We ran DFT (LDA) on a neutral vacant oxygen site (Va_O) (next to 1 Cd, 2 Sn and 1 Zn) in Cd₂Sn₃ZnO₆ in Cm (24-atom host supercell, chemical potentials taken from the elemental phases) (remark: doubtful: it includes the strain energy of another functional's geometry) and found that its formation energy is 3.49 eV.
When neutral gallium on the antimony site (Ga_Sb) in GaSb in P4₂/mnm (gallium-rich, 32 atoms/cell) is calculated with DFT (r2SCAN) (remark: doubtful), the formation energy is 0.94 eV.
When a neutral vacant arsenic site (Va_As) in LaRu₂SiAs in I4mm (25-atom host supercell, chemical potentials taken from the elemental phases) is calculated with r2SCAN+SOC (remark: doubtful: it includes the strain energy of another functional's geometry), the formation energy is 4.71 eV.
When a neutral vacant germanium site (Va_Ge) (site 5 of 15) in SnGe₁₅ in R3m (tin-rich, 48 atoms/cell) is calculated with DFT-PBEsol (remark: doubtful), the formation energy is 2.09 eV.